DFT results

DFT-r2SCAN gives HfNb3C4 in Cmmm (remark: metallic, and in good metals electrons carry most of the heat) an electronic thermal conductivity by Wiedemann Franz at 300 K (PBEsol) of 34 W/(m K), a bulk over shear modulus of 1.40, a longitudinal sound speed of 7.97 km/s, a transverse sound speed of 4.82 km/s, a mean sound speed of 5.33 km/s, a Debye temperature of 702 K and a minimum lattice thermal conductivity of 1.9 W/(m K).
r2SCAN+rVV10 shifted to the HSE06 gap predicts that V3O7(OH) in P21/m has a refractive index at 589 nm (at 3° from a) of 2.24, a refractive index at 589 nm (along b) of 2.38 and a refractive index at 589 nm (nearly perpendicular to the ab plane) of 2.48.
DFT-r2SCAN predicts that Tl3Sc(BO3)2 in P-3m1 has an electron effective mass of 0.71 electron masses.
DFT-r2SCAN predicts that BaMgHF3 in Cmcm has a quadrupole coupling size (Mg) of 7.59 MHz, a highest NQR line (Mg) of 2.27 MHz, a field gradient Vzz (H) of 0.79 ×10²¹ V/m², a field gradient's asymmetry (H) of 0.02, a quadrupole coupling size (H) of 0.054 MHz and a highest NQR line (H) of 0.041 MHz.
r2SCAN+U gives Rb2NiO2 in I4/mmm an electron mass (in the ab plane) of 8.8 m_e.
DFT-r2SCAN predicts that Ca2PdAl7 in P-4m2 has a states at the Fermi level of 0.31 per eV per atom.
r2SCAN+rVV10 predicts that Ga2AlAsTe3 in Cm has an electron effective mass of 0.25 electron masses.
DFT-r2SCAN predicts that SrAu6Al in R-3m has an elastic constant (C11) of 146 GPa, an elastic constant (C12) of 80.2 GPa, an elastic constant (C13) of 66.4 GPa, an elastic constant (C33) of 119 GPa, an elastic constant (C44) of 2.8 GPa and an elastic constant (C14) of -3.1 GPa.
DFT-r2SCAN predicts that CoNi2 in Cmcm has a mean Bader charge (Co) of 0.18 e and a mean Bader charge (Ni) of -0.09 e.
DFT-r2SCAN gives Sc5RuIr4 in P4/mmm a mean Bader basin volume (Sc) of 9.5 Å³, a mean Bader basin volume (Ru) of 22.1 Å³ and a mean Bader basin volume (Ir) of 23.8 Å³.
DFT-r2SCAN predicts that CdBeSe2 in Pmn21 has a calculated least direct gap of 1.96 eV.
DFT-r2SCAN predicts that YMg2Ru in Cmcm has an elastic constant (C44) of 32.9 GPa, an elastic constant (C55) of 55.7 GPa and an elastic constant (C66) of 35.6 GPa.
DFT-r2SCAN gives ZrTiAl2 in P4/mmm a plasma frequency of 3.74 eV, a rms Fermi velocity of 4.56 ×10⁵ m/s, a resistivity times mean free path of 17.5 ×10⁻¹⁶ Ω m², a lowest plasma frequency of 3.63 eV, a highest plasma frequency of 3.79 eV and a resistivity times mean free path along best axis of 17.4 ×10⁻¹⁶ Ω m².
DFT-r2SCAN predicts that MgIr2Al2 in P4/mbm has a mean Bader basin volume (Mg) of 5.8 Å³, a mean Bader basin volume (Ir) of 29.1 Å³ and a mean Bader basin volume (Al) of 5.2 Å³.
DFT-r2SCAN predicts that NbV5Sb2 in P-4m2 has a resistivity times mean free path along worst axis of 36.6 ×10⁻¹⁶ Ω m².
DFT-r2SCAN gives TbNb6Sn6 in P6/mmm a mean Bader charge (Tb) of 1.47 e, a mean Bader charge (Nb) of 0.49 e and a mean Bader charge (Sn) of -0.74 e.
DFT-r2SCAN predicts that Ti2Rh2In3 in R-3m has an absorption of a small sphere in water (400 to 700 nm) of 12 μm²/μm³ and an absorption of a small sphere in water (700 to 1350 nm) of 3.9 μm²/μm³.
DFT-r2SCAN gives HfPdAuZn in F-43m a formation energy of -0.56 eV per atom.
r2SCAN+rVV10 gives Ba2TeS4 in P21/m a mean Bader charge (Ba) of 1.50 e, a mean Bader charge (Te) of 1.08 e and a mean Bader charge (S) of -1.02 e.
DFT-r2SCAN gives V12GaAl3 in Pmmm a field gradient Vzz (Ga) of 0.26 ×10²¹ V/m², a field gradient's asymmetry (Ga) of 0.21, a quadrupole coupling size (Ga) of 1.07 MHz and a highest NQR line (Ga) of 0.539 MHz.
r2SCAN+rVV10 gives C14H12O8SZn in P2/c a volume of 9.6 Å³ per atom.
DFT-r2SCAN predicts that OsO2 in Pa-3 has a nearest neighbours (Os–O) of 2.00 Å.
DFT-HSE06 gives BaCaZnTe3 in Cmcm a calculated band gap of 2.02 eV.
r2SCAN+U+rVV10 gives FeUI6 in C2/m a distance to the next valence band of its spin of 0.00 eV.
DFT-r2SCAN gives EuFe2As2 in I4/mmm a reflectance (450 nm) of 43 %, a reflectance (550 nm) of 45 %, a reflectance (633 nm) of 48 % and a reflectance (650 nm) of 47 %.
DFT-r2SCAN predicts that Nb14MoPt in P4/mmm has a bulk modulus of 191 GPa.
DFT-r2SCAN gives Ir4Ag2B3 in Amm2 a calculated band gap with spin-orbit coupling of 0.00 eV.
DFT-r2SCAN predicts that Ba6RhPtAu2 in R3 has a nearest neighbours (Ba–Rh) of 3.07 Å, a nearest neighbours (Ba–Pt) of 3.15 Å and a nearest neighbours (Ba–Au) of 3.28 Å.
DFT-r2SCAN predicts that Sr4PdPt2 in Cm has a calculated band gap with spin-orbit coupling of 0.00 eV.
DFT-r2SCAN gives SmRh2Si2 in I4/mmm a formation energy of -1.19 eV per atom.
DFT-r2SCAN predicts that La2Ir in P4_2/mnm has a reflectance (450 nm) of 36 %, a reflectance (550 nm) of 40 %, a reflectance (633 nm) of 61 % and a reflectance (650 nm) of 63 %.
r2SCAN+rVV10 gives Bi(HF)(BF4)2F in P2_1/m a hole mass (at 19° from the normal to the bc plane) of 4.0 m_e, a hole mass (along b) of 5.1 m_e and a hole mass (at 19° from c) of 13 m_e.